Calculated properties

Q: What does DFT-r2SCAN give for a neutral Ni vacancy in TaNiGa (F-43m)?
A: The change in net magnetic moment per vacancy is 0.00 μB.

Q: What does r2SCAN+U give for the neutral V_{Mo} defect in orthorhombic HMoO2 (Pnma)?
A: The change in net magnetic moment per vacancy is 0.00 μB.

Task: estimate the DFT-r2SCAN result for the neutral V_{O} defect in CCTO (CaCu3O12Ti4).
Answer: change in net magnetic moment per vacancy 0.64 μB

Q: What does DFT-r2SCAN give for the neutral V_{Cd} defect in tetragonal As2CdHfPt2 (I-42d)?
A: The change in net magnetic moment per vacancy is 0.00 μB.

Task: estimate the DFT-r2SCAN result for the neutral V_{N} defect in tetragonal Hf2MnN4Sc (P4/mmm).
Answer: change in net magnetic moment per vacancy -0.51 μB

Q: What does DFT-r2SCAN give for the neutral V_{N} defect in tetragonal Mn4MoN5 (I4/m)?
A: The change in net magnetic moment per vacancy is 0.11 μB.

Task: estimate the DFT-r2SCAN result for the neutral V_{Ga} defect in orthorhombic B4Ga2TiW2 (Immm).
Answer: change in net magnetic moment per vacancy 0.00 μB

Q: What does DFT-r2SCAN give for the neutral V_{Cu} defect in orthorhombic AlAs4CuSi2 (Pmn21)?
A: The change in net magnetic moment per vacancy is 0.00 μB.